First-principles data

CoFe in Pm-3m, (110) surface, 5.9 Å film by DFT (PBE) → total magnetic moment per atom 2.2 μ_B/atom
VCrTe$_{3}$ in R$\bar{3}$, no. 148 by HSE06 hybrid DFT → total magnetic moment per atom 1.0 μ_B/atom